{"compound": "MoTiN", "space_group": "P4/nmm", "system": "(1 0 0)-oriented surface, 6.1 Å thick layer", "method": "r²SCAN", "surface energy [J/m2]": 2.9}
{"compound": "BaSnZnSb2", "space_group": "Cc", "system": "S substituting for Sb (8-fold site), 1 in 12", "method": "r²SCAN", "substitution energy [eV]": -0.6}
{"compound": "CuAuBa2", "space_group": "Fm-3m", "system": "(1 1 0)-oriented surface, 11.0 Å thick layer", "method": "GGA-PBEsol", "work function [eV]": 2.3}
{"compound": "RhPt4", "space_group": "I4/m", "system": "(110) surface, 8.7 Å film", "method": "DFT-LDA", "remark": "doubtful: it includes the strain energy of another functional's geometry", "surface energy [J/m2]": 2.8}
{"compound": "Pt2BaP", "space_group": "I41/amd", "system": "As replacing P (As_P), 1 of 8 replaced", "method": "r²SCAN", "substitution energy [eV]": 0.5}
{"compound": "IrCdRbCl6", "space_group": "P312", "system": "neutral vacant Cl site (Va_Cl), supercell of 27 atoms", "method": "HSE", "calculated widest gap near the Fermi level [eV]": 2.827, "calculated gap between filled and empty levels [eV]": 2.827, "net spin moment of the cell [μB]": 1, "largest spin moment on one atom [μB]": 0.647}
{"compound": "laurionite-type BaHOCl", "system": "neutral interstitial H (H_i), supercell of 32 atoms", "method": "r²SCAN", "largest shift of a host atom [Å]": 1.647}
{"compound": "Y5C", "space_group": "R-3m", "system": "P replacing C (P_C), 1 of 4 replaced", "method": "r²SCAN", "density of states within about 0.4 eV of the Fermi level [states/eV per atom]": 1.215}